DFT results

At the vdW-DF-C09 level, In2AlGa5As8 [Cm] (remark: doubtful: it includes the strain energy of another functional's geometry) shows a mixing energy relative to InGa3As4 and InAl3As4 in the Amm2 structure of 1.034 meV atom⁻¹.